First-principles data

TaN (space group Fm-3m), free-standing 1.09 nm thick (110) film, 7 atomic layers / PBEsol on rescaled r2SCAN geometries (remark: not checked against measurements) / energy per atom relative to the bulk crystal at 0 K: 0.273 eV/atom / effective surface energy γ_eff at 0 K (excess energy per nominal area): 2.26 J m⁻²
amorphous phase of In-Ga-Zn-O with 3:2:1 cation stoichiometry, O atom (bonded to 2 In and 1 Ga; 2.73 Å from the defect) at interstitial H (charge +1; as a hydroxyl; nearest metals Zn at 2.3 Å, Ga at 2.4 Å, In at 2.6 Å, Ga at 3.0 Å and In at 3.0 Å) / HSE06 on r2SCAN geometries (remark: such values missed their lab check; a learned potential made the glass) / nuclear quadrupole coupling constant C_Q of ¹⁷O: -3.86 MHz
cubic rocksalt (B1) ZnO doped with yttrium on 8.33% of the cation sites, charge-balanced by vacancies on 4.17% of the cation sites, zero stress, one Zn42Y4O48 special quasirandom structure (SQS) / DFT-LDA (remark: not checked against measurements) / cell length a: 4.265 angstrom
amorphous In-Zn-O with In:Zn = 2:1, In atom (bonded to 6 O at 2.09 to 2.37 Å), defect-free quenched configuration #3 / r2SCAN with semicore states (remark: such values missed their lab check, which had only other elements; a learned potential made the glass) / C_Q (e²qQ/h) of ¹¹⁵In: -239 MHz
migration of F atoms through the bulk tungsten lattice / r2SCAN meta-GGA (remark: this method missed its lab check) / E(substitutional F) − E(most stable F state there): 0.00 eV / energy of interstitial F above the most favourable F configuration there: 0.59 eV
Ge(100)-(2×1), with one H on each dimer atom, after replacing 0.8 H per nm² by F, 1.28 nm² cell / r2SCAN+rVV10 (remark: this method missed its lab check on level shifts) / vacuum-referenced VBM of the slab's upper half: -5.21 eV / E_LUMO − E_vac for the upper half of the slab: -3.82 eV
alpha-quartz GeO2 (space group P3121), Al on Ge's site next to P on Ge's site, charge +1, spin 1/2, about C1 symmetry, nucleus: O with 1 Al at 1.69 Å and 1 Ge at 1.72 Å, 2.73 Å from the atom with the most spin / DD-PBE0 on HSE06 geometries (remark: HSE06, which gave the structure, may spread the hole too far) / isotropic ¹⁷O hyperfine constant A_iso: -2.39 MHz / A_dip(¹⁷O) (A∥ = A_iso + 2A_dip): -6.70 MHz / ¹⁷O CQ: -6.04 MHz / atomic spin population (Voronoi partitioning): 0.036 electrons
SiH3 adsorbate on Si-terminated NbSi2(10-12) bearing 16.9 Nb atoms nm⁻², lateral cell area: 1.53 nm² / rev-vdW-DF2 (remark: this method missed its lab check on clean surfaces; the surface itself rearranges; the layer rearranges into a lower form than its reference; an adsorbed state may be short-lived; the layer is metastable) / energy of formation from SiH4(g) and H2(g): -2.15 eV / E_ads − E_ads(clean surface), positive if weaker: -1.24 eV
monoclinic gallium(III) oxide, Zr_Ga–Fe_Ga, charge +1, spin 5/2, on the Ga site with 6 O at a mean 2.00 Å and the Ga site with 6 O at a mean 2.00 Å, about C1 symmetry, nucleus: O with 2 Ga at 1.84 Å and 1 Fe at 1.96 Å, 1.96 Å from the atom with the most spin / HSE06 hybrid DFT / p-projected spin magnetization within the atom's PAW sphere: 0.085 electrons
a free-standing (110) film of 10 cation layers cut from rock salt (Fm-3m) GaN, 2×2 cell, with 3 H2O taken up on each face per 50 Å² cell / r2SCAN+rVV10 (remark: not checked against measurements; the film's outer layers changed phase) / mean bond length of O bound to 4 cations inside the film: 2.04 angstrom / average Bader charge of O coordinated by 4 cations in the film interior: -1.34 e
single Au adatom on monolayer h-BN under 1.5% of biaxial tension / transition-state theory on HSE06//r2SCAN+rVV10 with r2SCAN+rVV10's prefactor (remark: the same calculation in r2SCAN+rVV10 missed its lab check on barriers; only a scale, as the barrier is under 3 kT) / hopping rate per path in the easiest direction at 25 °C: 4.2e+11 s⁻¹ / hopping rate per path in the easiest direction at 100 °C: 5.2e+11 s⁻¹ / hopping rate per path in the easiest direction at 250 °C: 6.7e+11 s⁻¹ / hopping rate per path in the easiest direction at 400 °C: 7.7e+11 s⁻¹
surface reaction Si2H6(ads) → 2 SiH3(ads) on the Si-terminated (210) face of HfSi (lattice parameters b < c < a) / harmonic transition-state theory on RPBE//rev-vdW-DF2 (remark: an adsorbate has partly split) / base-10 logarithm of the forward reaction rate constant in s⁻¹ at 200 °C: 6.8 / base-10 logarithm of the forward reaction rate constant in s⁻¹ at 300 °C: 7.9 / base-10 logarithm of the forward reaction rate constant in s⁻¹ at 400 °C: 8.7
amorphous In-Ga-Zn oxide (In:Ga:Zn = 10:1:1), O atom (bonded to 3 In and 1 Zn; 2.44 Å from the defect) at an O vacancy (charge +2; the missing O was bonded to 3 In and 1 Zn; nearest metals In at 2.0 Å, Zn at 2.2 Å, In at 2.2 Å, In at 2.9 Å and Zn at 3.1 Å) / r2SCAN meta-GGA (remark: not checked against measurements; a learned potential made the glass; includes a lasting rearrangement of the glass; without the cell's charged background, about 0.2 eV higher per unit of positive charge; with the core hole its sign may differ) / initial-state contribution to the O 1s binding energy shift from the average over O atoms in the defect-free film: 0.43 eV / initial-state contribution to the O 1s binding energy shift, referenced to the same atom with no defect present: 0.08 eV
reaction MoCp(CO)2(NO)* → Mo(CO)2(NO)* + (Cp)* on Mo(110) precovered with 4.6 NH per nm², lateral cell area: 1.75 nm² / harmonic transition-state theory on RPBE//rev-vdW-DF2 (remark: an adsorbed state may be short-lived; the barrier may be far too high, as the path may not begin at the reactant's lowest pose; DFT didn't follow the whole path; may be too fast, as any rise to the separated fragments isn't counted) / base-10 logarithm of the forward reaction rate constant in s⁻¹ at 200 °C: -13.5 / base-10 logarithm of the forward reaction rate constant in s⁻¹ at 300 °C: -8.7 / base-10 logarithm of the forward reaction rate constant in s⁻¹ at 400 °C: -5.4
c-silicon, Fe_i–Au_Si, charge -1, spin 2, about Cs symmetry, nucleus: Si with 3 Si at 2.34 to 2.39 Å, 1 Au at 2.44 Å and 1 Fe at 2.63 Å, 2.63 Å from the atom with the most spin, mean of 2 alike / HSE06 hybrid DFT (remark: the ground state is unsure; the isotropic part lacks core polarization) / ²⁹Si HFC Axx (principal value of smallest magnitude): -17.9 MHz / ²⁹Si hyperfine parameter A2 (principal values ordered by magnitude): -18.7 MHz / ²⁹Si principal hyperfine coupling constant of largest magnitude: -31.2 MHz
amorphous In-Zn-O with In:Zn = 1:1, O vacancy holding one H (charge 0; as H on metal; the missing O was bonded to 1 In and 2 Zn; nearest metals Zn at 1.8 Å, Zn at 1.9 Å, In at 2.7 Å, Zn at 3.2 Å and Zn at 3.7 Å) / r2SCAN meta-GGA (remark: not checked against measurements; a learned potential made the glass; this form is never the stable one in HSE06) / rms width of the whole ESR spectrum from In, Ga and H hyperfine coupling: 4.8 mT / standard deviation σ of the entire In, Ga and H hyperfine pattern in ESR after removing the nucleus with the largest contribution: 2.6 mT / fractional spin participation ratio in a supercell of approximately 160 atoms: 0.042
MoP (space group P-6m2), V migration by the interstitial mechanism / PBEsol on r2SCAN geometries (remark: not checked against measurements) / migration barrier Em (∥ [001]): 0.88 eV / barrier to long-range 3D migration: 1.46 eV / highest saddle-point energy along the V diffusion path relative to bulk V: 6.01 eV
NH2/NH-terminated a-Si3N4 (4.3 NH2 nm⁻², 4.3 NH nm⁻²), C atom (in C11H20O2; bonded to O and 2 C, and to N of the surface) of reacted 2,2,6,6-tetramethyl-3,5-heptanedione (enol) (inserted into a surface Si-N bond), coverage 0.43 × 10¹⁴ cm⁻² / r2SCAN+rVV10 (remark: one small patch, and a learned potential made the glass; the surface is metastable, as it has a lower form; other products may be lower) / internuclear distance of the carbon-oxygen bond: 1.45 angstrom / minimum C–C bond length: 1.51 angstrom / maximum C–C bond length: 1.57 angstrom / C(adsorbate)-N(surface) bond distance: 1.44 angstrom / height h above the top non-H atom of the adsorbate-free slab: 0.4 angstrom
oxidation of the Si–Ge bond in the SiGe cluster model SiH(OH)2-GeH3 by ClO⁻ in water, 3 more waters included explicitly, 1 mol dm⁻³ etchant, oxidation proceeds stepwise / ωB97M-V/SMD//B3LYP-D4 (remark: this method missed its lab check; only the oxidant's O transfer was searched, and its Cl transfer may be much faster; ωB97M-V's barriers for Ge and SiGe are far above those from measured etch rates) / gas-phase electronic contribution to the activation free energy at 25 °C: -86.1 kJ/mol / continuum solvation term of the activation Gibbs energy ΔG‡ at 25 °C: 51.4 kJ/mol / zero-point energy contribution to the Gibbs free energy of activation at 25 °C: 11.5 kJ/mol / thermal enthalpy term ΔH‡_therm of the Gibbs energy of activation at 25 °C: -2.1 kJ/mol / ΔG‡ − ΔH‡ at 25 °C (entropic term, −TΔS‡): 60.0 kJ/mol
reaction H2O2 + Ge(OH)3(NHGeH3) → Ge(OH)3(OOH) + GeH3(NH2) in aqueous solution, 1 molar in pure water, molecules treated as undissociated, explicit solvent omitted / ωB97M-V/SMD//B3LYP-D4 (remark: checked against only a few measurements) / Gibbs free energy of reaction at 25 °C: 6.8 kJ/mol / electronic energy change of the reaction: 9.0 kJ/mol
α-cristobalite SiO2(101) with a single-silanol density of 4.9 nm⁻², band of the Si-O stretch of OH bonded to Si (mixed with the motion of the slab's own bonds; the higher in wavenumber of 2 such; 2 modes per cell) at the reacting site after the step O-H* + SiMe2(NMe2)2 → O-SiMe(NMe2)2* + CH4, A_cell = 1.6 nm² / r2SCAN+rVV10 (remark: such values missed their lab check in r2SCAN+rVV10; the product may have lower forms) / lowest harmonic frequency in the band: 959 cm⁻¹ / harmonic wavenumber of the highest mode in the band: 968 cm⁻¹
titanium monosilicide (space group Pnma), S trapped at a vacancy of Si, S coordination: 7 Ti + 2 Si / r2SCAN meta-GGA / Bader charge on S: -1.50 e / V_Bader(S): 18.6 Å³
platinum dialuminide (space group Fm-3m), cubic fluorite, constant equitriaxial tension of 2 GPa plus stretching along [111], other σ components relaxed, Δσ and Δε taken from the equitriaxial state / GGA-PBEsol / true tensile stress σ at ε = 15%: 12.5 GPa
alpha-calcium fluoride, Na_Ca center, spin-polarized, total moment 2 μB at charge state +1 and 1 μB at charge state 0 / HISS (remark: this method missed its lab check) / E(0/+1) - E_VBM: 1.20 eV / E_CBM - E(0/+1): 9.40 eV